{"formula": "LaZn2In", "sg": "Pmma", "xc": "r²SCAN+SOC", "formation energy per atom [eV per atom]": -0.45}
{"formula": "Mg2HfZrN4", "sg": "P2/m", "case": "gallium-for-magnesium substitution (site 1 of 2), 1 out of 8", "xc": "r²SCAN", "a-axis lattice constant [angstrom]": 5.429, "lattice parameter b [angstrom]": 3.185, "cell length c [angstrom]": 5.518, "average bond length at the dopant site (6 nearest neighbors) [angstrom]": 2.211, "relative change in mean atomic volume [%]": -0.989}
{"formula": "MgCu5", "sg": "F-43m", "case": "neutral magnesium-on-copper antisite defect (6-fold site), 48-atom cell, Cu-rich growth conditions", "xc": "AM05", "remark": "doubtful: it includes the strain energy of another functional's geometry", "ΔEf [eV]": 0.36}
{"formula": "FrAgSnCl2F4", "sg": "C2", "xc": "HSE", "formation energy per atom [eV per atom]": -2.03}
{"formula": "CsPS3", "sg": "Immm", "case": "neutral cesium vacancy, 40-atom supercell, referenced to the pure elements", "xc": "r²SCAN", "ΔEf [eV]": 4.61}
{"formula": "Ir8Pd", "sg": "I4/mmm", "case": "(001) surface, 3.8 Å film", "xc": "GGA-PBEsol", "density of states within about 0.2 eV of the Fermi energy [states/eV per atom]": 1.850}
{"formula": "Hf2ZrS4Te2", "sg": "P3m1", "case": "neutral zirconium vacancy, cell size N_atoms = 36", "xc": "HISS", "density of states within about 0.4 eV of the Fermi energy [states/eV per atom]": 0.092}
{"formula": "BaSr2FeSn2O9", "sg": "P-3m1", "xc": "MACE-MPA-0 (machine-learned potential)", "elastic tensor component C44 [GPa]": 65.15, "frequency of the highest optical mode at Γ in the computed cell [cm^-1]": 698.3, "Voigt-Reuss-Hill Poisson ratio ν_VRH": 0.277, "longitudinal sound velocity vl (polycrystalline) [km s⁻¹]": 5.891, "polycrystalline transverse sound velocity [km s⁻¹]": 3.273, "θD from elastic constants [K]": 453.7}